PdPtCuSb in F-43m was studied in DFT-r2SCAN, where its ħω_p equals 6.32 eV, its Fermi-surface rms average of vF equals 7.90 ×10⁵ m/s and its ρ0 × λ equals 10.1 ×10⁻¹⁶ Ω m².